DFT results

When Al1 Cu1 S1 Te1(010) surface (No. 9) (film thickness 4.0 Å) is calculated with HSE06+BSE, the E<sub>b</sub>^exc of the direct-exciton ground state is 1.362 eV and the optical gap (lowest bright exciton) is 1.921 eV.
When ordered Ta<sub>0.25</sub>Nb<sub>1.75</sub>N<sub>3</sub> (No. 6) is calculated with HSE06 (remark: doubtful: it includes the strain energy of another functional's geometry), the formation energy is -1.02 eV/atom.
We ran MACE-MPA-0 (machine-learned potential) on a neutral vacancy on the Mg sublattice in Ga2 Mg1 N4 Sn1 (No. 6) (32-atom cell, chemical potentials of the pure elements) and found that its defect formation energy is 5.87 eV.
When Ag2 Ca3(100) surface (No. 127) (film thickness 8.0 Å) is calculated with HSE12s+SOC (remark: doubtful: it includes the strain energy of another functional's geometry), the surface energy per unit area is 0.64 J/m2.
We ran SCAN+rVV10 on a neutral Al antisite on the Y site in Al3 Ir1 Pd2 Y3 (No. 157) (calculated in a cell of 27 atoms) and found that its density of states within about 0.4 eV of the Fermi energy is 0.627 states/eV per atom.
When a Zn substitutional on Ga in a sheet of B1 Ga1 N1 P1 (1-in-8 replacement) is calculated with HSE06 (remark: doubtful: it includes the strain energy of another functional's geometry), the ΔE<sub>sub</sub> is 1.63 eV.
We ran HSE06 on Si substituting for In in PdIn (Pm-3m) (1 in 16) (remark: doubtful) and found that its ΔE<sub>sub</sub> is 0.89 eV.
We ran HSE06 on the (001) surface of CsPO2H2 (Pnma) (11.9 Å film) and found that its calculated lowest direct bandgap is 5.992 eV.
When a La substitutional on Ba in B12 Ba1 Y1 (No. 225) (1-in-4 replacement) is calculated with PBEsol, the density of states within about 0.4 eV of the Fermi energy is 0.095 states/eV per atom.
When a Te substitutional on Se (next to 1 Ag, 2 Sc and 1 Zr) in Ag1 Sc1 Se4 Zr1 (No. 74) (1-in-32 replacement) is calculated with PET-OMAD-S (machine-learned potential), the ΔE<sub>sub</sub> is 0.82 eV.
When Sr3Al2SnO9 (P-3m1) is calculated with r2SCAN, the density of states within about 0.4 eV of the Fermi energy is 0.572 states/eV per atom.
We ran HSE06 on Ge1 Hf2 Si2 V1 (No. 65) and found that its density of states within about 0.4 eV of the Fermi energy is 0.446 states/eV per atom.
When B1 Ga4 P5 (No. 160) is calculated with HISS, the calculated energy band gap is 1.83 eV.
When ordered Ge<sub>0.5</sub>Si<sub>5.5</sub>C (No. 8) is calculated with r2SCAN, the density of states within about 0.4 eV of the Fermi energy is 0.041 states/eV per atom.
We ran r2SCAN on Ga3AlP4 (I212121) and found that its cell length a is 5.461 Å, its lattice parameter b is 5.462 Å and its c lattice constant is 21.82 Å.
We ran SOGGA on TiNbVIr (F-43m) and found that its density of states within about 0.2 eV of the Fermi energy is 0.662 states/eV per atom and its ⟨v<sub>F</sub>⟩ is 4.142 10⁵ m/s.
When Pd substituting for Ir (14-fold site) in Zr3Ir4 (R-3) (1 in 16) is calculated with r2SCAN, the cell length a is 12.30 Å, the c lattice constant is 5.577 Å, the mean distance between the dopant and its 14 nearest neighbours is 2.997 Å and the atomic volume change ΔΩ/Ω<sub>0</sub> is 0.145 %.
We ran GAM on Hf1 Zr2(001) surface (No. 63) (film thickness 10.1 Å) and found that its workfunction is 4.09 eV.
When Ca6 Cu2 N4 O1 S1 (No. 139) is calculated with MACE-MPA-0 (machine-learned potential), the isotropic aggregate V<sub>S</sub> is 3.329 km/s and the θ<sub>D</sub> from elastic constants is 434.6 K.
We ran r2SCAN on a neutral Ba vacancy (next to 3 O and 3 S) in Ba3OS2 (P-3m1) (24-atom cell, from the pure elements) and found that its defect formation energy is 7.14 eV.
We ran PBEsol+DMFT on Al1 Co4 W1(10-10) surface (No. 164) (film thickness 8.0 Å) and found that its largest paramagnetic-state d-shell local moment at long times is 0.760 Bohr magnetons, its instantaneous d-shell moment (maximum over sites) is 1.604 Bohr magnetons and its quasiparticle mass enhancement is 1.839.
When Co2 Ni3 (No. 12) is calculated with r2SCAN+rVV10, the total magnetic moment per atom is 1.18 μ_B/atom.
When the (001) surface of LiLuS2 (I41/amd) (8.1 Å film) is calculated with r2SCAN+D3(BJ), the calculated energy band gap is 2.20 eV.
When a Pd substitutional on Ni in La1 N1 Ni1 (No. 131) (12.5% Pd doping) is calculated with r2SCAN, the c lattice constant is 7.200 Å, the mean distance between the dopant and its 2 nearest neighbours is 1.999 Å and the atomic volume change ΔΩ/Ω<sub>0</sub> is 1.524 %.